DFT results

triclinic Si3GeS8 (space group P1); r2SCAN+D3(BJ); harmonic mean of the directional hole effective masses 1.479 m0; largest normal-mode wavenumber at the simulation cell's Brillouin-zone center 595.6 cm⁻¹; E_mix (ref. SiS2 and GeS2, both P21/c) 0.820 meV/atom
monoclinic AgAuRb2Te2 (space group C2/m); r2SCAN+D4; harmonic mean of the directional hole effective masses 0.835 m0
tetragonal ZnTl2F4 (space group I4/mmm); r2SCAN meta-GGA; harmonic mean of the directional hole effective masses 1.632 m0
orthorhombic Al4As3Sb (space group Amm2); rSCAN; harmonic mean of the directional hole effective masses 0.248 m0
trigonal PbCdTeO6 (space group P312); MS0; harmonic mean of the directional hole effective masses 1.317 m0
orthorhombic Pb3ZnO4 (space group Pmm2); rVV10 (remark: doubtful); harmonic mean of the directional hole effective masses 0.718 m0
HfRuBr6 (space group P-31m); r2SCAN+D3(BJ) (remark: doubtful); harmonic mean of the directional hole effective masses 6.972 m0
cubic Zn3MgLi4As4 (space group P-43m); r2SCAN meta-GGA; harmonic mean of the directional hole effective masses 0.204 m0; E_mix (ref. LiMgAs and LiZnAs, both F-43m) 12.43 meV/atom